ωB97M-V//r²SCAN+rVV10 run on a-SiO2 in the dried state (surface concentration of free OH: 1.4/nm²) with Si sites that are strained and exposed, reaction GeH4 → GeH3* + H* (opening one of the surface's Si-O bonds), slab cell with a surface area of 1.45 nm² (remark: not checked against measurements; one patch of a glass that a learned potential made; the slab has a lower form) finished: reaction energy from the separated reactants to the adsorbed products = -1.16 eV
rev-vdW-DF2 on r²SCAN+rVV10 geometries run on BSG dielectric containing four boron atoms per 15 silicon atoms (represented by Si30B8O72), reaction B-O + HF → B-F + H-O of one molecule with one B-O bond, B–O scission at a site chosen as representative, 1.36 Å bond, target B bound to 3 O, leaving-group O shared by 1 B and 1 Si with a bridging angle of 143° (remark: the same calculation in r2SCAN+rVV10 missed its lab check on reaction energies; the glass is a bond-switching model) finished: energy of reaction from the separated gas molecule and glass, negative when energetically favored = -0.22 eV